| compound | case | functional | remark | atomic charge of Cd from Bader analysis [e] | total ligand charge from Bader analysis [e] | Cd atom outward displacement [Å] | shortest bond length between the Cd atom and the surface [Å] | number of remaining Cd–surface bonds |
|---|---|---|---|---|---|---|---|---|
| CdF2(111) surface | top Cd atom (originally bonded to 7 F) carrying 2 Me2amd (the surface has 2 F fewer; Me2amd = N,N'-dimethylacetamidinate), 1.50 nm² cell | r²SCAN+rVV10 | a state may be metastable | 1.42 | -0.97 | 0.20 | 2.28 | 5 |